DFT results

Zr2CoSi2 (C2/m, #12); OFR2; near-Fermi-level density of states (DOS, window half-width ≈ 0.2 eV) 0.709 states/eV per atom
ZrSn2S4Se2 (Cm, #8), +2.4% uniaxial strain along [010], other dimensions held; r2SCAN+D3(BJ); me* 0.66 mₑ